First-principles data

| crystal | system | functional | remark | ΔG⦵ at 25 °C [kJ mol⁻¹] |
|---|---|---|---|---|
| the aqueous conversion of [Co(C2H4NO2)(H2O)4]⁺ (octahedral, quartet, ligand bound by 1 amine N and 1 carboxyl O) to [Co(C2H4NO2)(H2O)3]⁺ (trigonal bipyramidal, quartet, ligand bound by 1 amine N and 1 carboxyl O) | balanced by liquid water; ligand, in any protonation state: glycinate | ωB97M-V/SMD//B3LYP-D4 with no outer waters | not checked against measurements | 18.1 |